1. Ta$_4$N$_3$ (I4/mmm), Ni interstitial migration, alloy with an ordered atomic arrangement: optB86b-vdW on r2SCAN geometries (remark: not checked against measurements; a lower path may be missing) E$_m$ in the (001) plane 4.17 eV, upper bound on the migration barrier for three-dimensional diffusion 4.39 eV, E$_{sol}$ of Ni at the highest saddle point (μ_Ni = E$_{bulk}$) 6.34 eV